hybrid DFT (HSE06) run on H3KZn (space group C2/c, monoclinic) finished: computed minimum vertical gap between the valence and conduction bands = 5.39 eV
DFT (r2SCAN) run on CaGaN (space group P4/nmm, tetragonal), neutral Ga vacancy finished: change in total cell magnetization due to one vacancy = 0.00 μ_B
r2SCAN+rVV10 run on AsIr2 (space group Fm-3m, cubic) finished: modulus of elasticity in shear = 93 GPa, Young's modulus (Y) = 250 GPa
DFT (r2SCAN) run on Cd6O8Ti (space group Fm-3m, cubic), (111) slab (remark: may be polar) finished: E_surf = 1.32 J/m^2
DFT (r2SCAN) run on FeIrMn2Os2 (space group Pmma, orthorhombic) finished: modulus of elasticity in shear = 126 GPa, Young's modulus (Y) = 318 GPa
hybrid DFT (HSE06) run on O2Po (space group Pbca, orthorhombic) finished: computed minimum vertical gap between the valence and conduction bands = 3.51 eV
DFT (r2SCAN) run on PdScSi (space group Pnma, orthorhombic) finished: E_f = -1.01 eV atom⁻¹
r2SCAN+U run on Pb2HfO4 (space group R-3m), (11-26) surface (remark: perhaps lowered by a distortion) finished: E_surf = 0.14 J/m^2